{"compound": "HfAu", "space_group": "Pmma, orthorhombic", "method": "r2SCAN meta-GGA", "near-Fermi-level density of states (DOS, window half-width ≈ 0.2 eV) [states/eV per atom]": 0.968, "⟨vF⟩ [10⁵ m/s]": 3.609, "Drude plasma energy ħω_p averaged over directions [eV]": 4.755, "orientationally averaged ρλ figure of merit [10⁻¹⁶ Ω m²]": 9.933}
{"compound": "Mn5Si", "space_group": "Cmmm, orthorhombic", "system": "under 8 GPa", "method": "AM05", "calculated energy band gap [eV]": 0.00}
{"compound": "Rh3Pt", "space_group": "I4/mmm", "method": "HSE06 hybrid DFT", "near-Fermi-level density of states (DOS, window half-width ≈ 0.2 eV) [states/eV per atom]": 1.005, "⟨vF⟩ [10⁵ m/s]": 5.401}
{"compound": "InZn", "space_group": "C2/m", "method": "r2SCAN meta-GGA", "near-Fermi-level density of states (DOS, window half-width ≈ 0.2 eV) [states/eV per atom]": 0.312, "⟨vF⟩ [10⁵ m/s]": 14.53, "Drude plasma energy ħω_p averaged over directions [eV]": 10.08, "orientationally averaged ρλ figure of merit [10⁻¹⁶ Ω m²]": 7.895}
{"compound": "PdAuZn10", "space_group": "C2/m, monoclinic", "method": "r2SCAN meta-GGA", "lowest q = 0 optical phonon frequency ν_opt (minus sign if imaginary) [cm-1]": 49.88}
{"compound": "Hg3Bi2I2", "space_group": "P-1, triclinic", "method": "r2SCAN+D3(BJ)", "near-Fermi-level density of states (DOS, window half-width ≈ 0.2 eV) [states/eV per atom]": 0.053}
{"compound": "LaCoP", "space_group": "I41md", "system": "on the lattice of LaRhP", "method": "DFT-LDA", "near-Fermi-level density of states (DOS, window half-width ≈ 0.2 eV) [states/eV per atom]": 1.020, "highest spin moment of any atom [Bohr magnetons]": 0.000}
{"compound": "CoNiGeSi3", "space_group": "R3m, rhombohedral", "method": "vdW-DF2", "V/N [Å³ per atom]": 14.8}
{"compound": "Ti3Ag", "space_group": "Pm-3n, cubic", "system": "(001) in-plane biaxial strain of -2%", "method": "DFT (PBEsol)", "lowest q = 0 optical phonon frequency ν_opt (minus sign if imaginary) [cm-1]": 121.8}
{"compound": "GaAlN2", "space_group": "R-3m", "system": "+4.5% shear strain between [0001] and [1-100]", "method": "DD-r2SCANH", "calculated smallest direct gap [eV]": 4.350}
{"compound": "Rh2CuInB", "space_group": "P4/mmm", "method": "OFR2", "formation energy from the elements [eV per atom]": -0.28}
{"compound": "dilithium peroxide (LiO)", "space_group": "P4_2/mnm, tetragonal", "system": "under 12 GPa", "method": "DFT-LDA", "total (electronic + ionic) dielectric constant": 11.6}